TaNb5Te8 in Pm; r2SCAN meta-GGA; density of states within about 0.4 eV of the Fermi level 0.409 states/eV per atom; energy of mixing from Nb3Te4 and Ta3Te4 in the P63/m structure -0.929 meV/atom
orthorhombic Au$_{4}$InSn$_{2}$Sb in Pmm2, no. 25; PET-OMat-S (machine-learned potential) (remark: doubtful: the cell and its end members may not have kept one structure); energy of mixing from Au4In3Sb and Au4Sn3Sb in the Pmm2 structure 0.741 meV/atom
AgGa2AsSe2 in I-4m2; MACE-MPA-0 (machine-learned potential); lowest optical phonon at the zone centre (negative if imaginary) 37.47 cm⁻¹
InMnI3, (110) film, about 8 Å thick (on the ordered crystal's own axes), with Br for the outermost I; GGA-PBEsol; mean distance to the nearest neighbour 2.683 Å; height between the outermost atoms 6.693 Å; distance from a replaced site to the nearest atom of the rest of the film 2.372 Å
triclinic Hf$_{4}$Ti$_{2}$CN$_{5}$ in P1, no. 1; HSE06 hybrid DFT; density of states within about 0.4 eV of the Fermi level 0.263 states/eV per atom
rhombohedral AgNiTe$_{2}$ in R-3m, no. 166, Pb dopant on an Ag site, substituted fraction x = 1/7; HSE06 hybrid DFT; density of states within about 0.4 eV of the Fermi level 0.460 states/eV per atom
tetragonal MnFe$_{3}$Co in I4mm, no. 107, neutral Fe vacancy defect (next to 4 Fe and 4 Mn), 25-atom simulation cell, with respect to the elemental phases; GGA-PBEsol; defect formation energy 2.30 eV
HfTi2TaS2Te5Se in Pm; DFT-LDA (remark: doubtful: it includes the strain energy of another functional's geometry); energy of mixing from Hf3TaS2Te5Se and Ti3TaS2Te5Se in the Pm structure -12.20 meV/atom
rhombohedral BaHfAs$_{2}$ in R-3m, no. 166, neutral Hf antisite on the Ba site, periodic cell with 28 atoms; WC; density of states within about 0.4 eV of the Fermi level 0.272 states/eV per atom
Cd4HgS3Se2 in R3m; Stillinger-Weber (force field); shear modulus (Hill average) 33.48 GPa; Young's modulus (Hill average) 84.52 GPa; elastic constant C11 107.0 GPa; elastic constant C12 37.00 GPa; elastic constant C13 33.71 GPa; elastic constant C33 110.5 GPa
BaCu2Sb2Se6 in P-1, (010) surface, 6.8 Å film; GGA-PBEsol; ionization energy 5.32 eV
cubic Sr$_{2}$ZnSeO$_{6}$ in Fm-3m, no. 225; HSEsol (remark: doubtful); hole mass (harmonic mean over directions) 1.079 m_e
tetragonal HfV$_{2}$Ga$_{4}$ (101) surface in I4/mmm, no. 139, 12.0 Å thick; r2SCAN meta-GGA; mean distance to the nearest neighbour 2.541 Å; distance between the film's outermost nuclei 10.55 Å; shortest distance between two atoms 2.413 Å
orthorhombic V$_{2}$Ga$_{3}$Si in Fdd2, no. 43; MACE-MPA-0 (machine-learned potential); energy of formation -0.12 eV/atom
tetragonal Zr$_{2}$Pd$_{9}$Ge in P4/mmm, no. 123, neutral Ge antisite on the Pd site (site 2 of 4), periodic cell with 24 atoms; optPBE-vdW; density of states within about 0.4 eV of the Fermi level 0.518 states/eV per atom
Ca6Zn5Ga in Cmmm, (010) surface, 22.9 Å film; HSE06 hybrid DFT; density of states within about 0.2 eV of the Fermi level 0.543 states/eV per atom